Compound & Symmetry & Theory & Result \\
\hline
La4C2Cl5 & Immm & r²SCAN+rVV10 & atomic volume 24.5 Å³ per atom \\
SnSe with Na impurities at 10^18.8 cm⁻³, grown at 400 °C under conditions corresponding to 1 on a scale from anion-poor (0) to anion-rich (1) & - & HSE (33% exact exchange) defect energies in mass action & log₁₀(p/cm⁻³) 18.88; log10 of the compensating charge concentration in cm⁻³ 13.59; supersaturation (μ − μ_sat) -0.111 eV \\